Calculated properties

Calculations on gaseous ZnCl2(CO) (name: carbonyldichlorozinc) with r2SCAN-D4//ωB97X-D3(BJ) (remark: not checked against measurements) yield a vertical ionisation energy (VIE) of 10.64 eV, an adiabatic ionisation energy of 10.33 eV, a vertical electron affinity EA_v of 0.42 eV, an adiabatic electron affinity (EA_a) of 1.71 eV and a negative-ion vertical detachment energy of 2.45 eV.
Calculations on a Zn atom (neighbours O at 1.89, 1.89, 1.97 and 2.27 Å; nearest metal Zn at 2.52 Å; 2.69 Å from the defect) at an O vacancy (charge +1; the missing O was bonded to 1 Ga and 3 Zn; nearest metals Ga at 1.7 Å, Zn at 1.9 Å, Zn at 2.2 Å, Zn at 2.7 Å and Zn at 3.3 Å) in amorphous Ga-Zn mixed oxide with a molar Ga-to-Zn ratio of 1:5 with LAK on r2SCAN geometries (remark: not checked against measurements; a learned potential made the glass; the structure isn't a minimum in HSE06; the isotropic part lacks core polarization; this form is never the stable one in HSE06) yield an isotropic HFCC of ⁶⁷Zn of -7.5 MHz, a principal ⁶⁷Zn hyperfine coupling constant of smallest magnitude of -7.0 MHz, a zinc-67 principal hyperfine parameter A of intermediate magnitude of -7.6 MHz and a ⁶⁷Zn hyperfine principal value (largest in magnitude) of -8.0 MHz.
With HSE06 (relaxed in HSE06), we obtain for interstitial oxygen in amorphous indium gallium zinc oxide (In:Ga:Zn = 1:3:6) (at a site where it rests at charge 0 as a peroxide ion, with O bonded to Ga at 1.92 Å, Zn at 2.13 Å, Zn at 2.19 Å, and O bonded to Zn at 2.08 Å, Ga at 2.08 Å) (remark: a learned potential made the glass; not checked against measurements, and a related check on crystals missed; one site in one model; includes a lasting rearrangement of the glass; a lower form of another sort isn't counted) a defect correlation energy U_eff of -0.97 eV.
With ωB97M-V//ωB97X-D3(BJ), we obtain for the gas-phase dissociative electron attachment e⁻ + HCOF → FCO⁻ (much stretched) + H (remark: not checked against measurements) a thermodynamic threshold (T = 0 K) of 1.92 eV.
Calculations on the reaction AsH3(g) → AsH2* + H* (dissociative adsorption) at the two atoms of one dimer (bare Si and bare Si) on clean Si(001)-2×1, with one Sb atom in the nearest like top site that isn't bonded to the site (2.36 nm² cell) with r2SCAN+rVV10 yield a d_As-Si (new bond, final state) of 2.38 Å and a d_H-Si (new bond, final state) of 1.49 Å.
With HSE06 on r2SCAN geometries (VASP), we obtain for Ga replacing In at the coherent twin interface with (111) twin plane in InP [F-43m] (ortho-twin, in the 0 charge state) (remark: not checked against measurements) an E_seg at the site nearest the fault plane, negative for binding of 0.016 eV and a segregation energy at the lowest-energy site near the fault (negative = bound) of 0.001 eV.
Calculations on the reaction Si-F + NH3 → Si-NH2 + HF of one molecule with one Si-F bond in FSG (SiOF) with 7 at.% F (modeled as Si36F8O68) (at one 1.58 Å bond picked as typical, with the attacked Si bonded to F at 1.58, O at 1.60, O at 1.62 and O at 1.62 Å, and the leaving F to 1 Si, at the transition state) with r2SCAN+rVV10 (remark: the glass is a bond-switching model) yield a partial charge of the attacked silicon from Bader analysis of 3.24 e, a leaving F Bader charge of -0.80 e, a Bader charge on the N atom of the molecule of -1.53 e and a transferred-H Bader charge of 0.60 e.
With DFT-LDA, we obtain for the 8-formula-unit anatase TiO2 supercell with 5 Zr substituted for Ti (one SQS realization, zero-stress geometry, s.g. P2, axes in the parent anatase setting with a ≤ b) (remark: the same calculation in r2SCAN+rVV10 missed its lab check) a soft phonon frequency for polarization along a of 253 cm^-1, a soft TO mode frequency for E ∥ b of 253 cm^-1, a soft TO mode frequency for E ∥ c of 319 cm^-1, a soft-mode share of the a-axis lattice permittivity of 0.21, a soft-mode dielectric strength normalised to the sum over all polar phonons (E ∥ b) of 0.21 and a soft-mode share of the c-axis lattice permittivity of 0.39.